Simulation summary

Mg10Ni3Pt27 in I4/m, interstitial C
functional: DFT-r2SCAN
binding energy of a single interstitial C atom: 1.22 eV
ΔV on adding one C atom: 1.6 Å^3
total magnetic moment of the cell with one extra C atom relative to the pristine cell: -5.22 μ_B

V2Re(10-12) surface in No. 164
functional: DFT-r2SCAN
surface energy γ: 3.6 J m-2

Mg3Hg2Be5F20 in No. 88, gap: HSE06, wavelength: 589, thickness: 500
functional: r2SCAN with independent particles and HSE06's gap, at 589 nm
refractive index at 589 nm (for photon energies below the direct gap): 1.51
double refraction at 589 nm (if that is longer than the direct-gap wavelength): 0.005

CsNb3O8 in No. 63
functional: DFT-r2SCAN
density: 4.55 g/cm^3
ΔE vs. competing phases: 4 meV per atom
cohesive energy of the solid: 6.41 eV atom⁻¹

Ho2W3O12 in No. 167
functional: DFT-HSE06
remark: 4f levels left out
theoretical minimum vertical gap between the valence and conduction bands: 6.23 eV
theoretical band-gap energy (incl. SOC): 6.13 eV

NiPt2(0001) surface in No. 164
functional: r2SCAN+rVV10
surface energy γ: 1.5 J m-2

EuBi11O11(SO3)6F in No. 1
functional: DFT-r2SCAN
remark: the magnetic order is undecided
magnetization M: 0.1 Bohr magnetons per atom

Hf2RePt(1 1 1) surface in No. 225
functional: DFT-r2SCAN
surface energy γ: 2.2 J m-2

NaMo2O5(1 0 0) surface in No. 12
functional: DFT-r2SCAN
electron work function: 3.2 eV

CaFe2P2 in No. 139
functional: DFT-PBEsol
magnetization M: 0.0 Bohr magnetons per atom

RuGe(2 1 0) surface in No. 221
functional: DFT-r2SCAN
surface energy γ: 1.5 J m-2

PmCd2F7(21-30) surface in No. 194
functional: r2SCAN+rVV10
surface energy γ: 0.8 J m-2